Computed values

Ba2HfPbO6 [Cmmm], on the lattice of Sr2HfPbO6 | DFT (LDA) | mean distance to the nearest neighbour 2.218 Å | mean distance from the Ba site to its 5 nearest neighbours 2.909 Å
KAg2PS4 [I-42m], +3% biaxial strain in the (100) plane, other dimensions held | DFT-PBEsol | mean distance to the nearest neighbour 2.328 Å | shortest distance from Ag to its first shell of neighbours 2.537 Å | longest distance from Ag to its first shell of neighbours 2.662 Å
YBiIn2O6 [#164], (0001)-plane biaxial strain: +4.5%, cell clamped out of plane | DFT-PBEsol | mean distance to the nearest neighbour 2.204 Å | shortest distance from In to its first shell of neighbours 2.112 Å | longest distance from In to its first shell of neighbours 2.216 Å
ZnInAlS4 [I-4], on the lattice of ZnGaAlS4 | DFT (LDA) | mean distance to the nearest neighbour 2.273 Å | mean distance from the In site to its 4 nearest neighbours 2.424 Å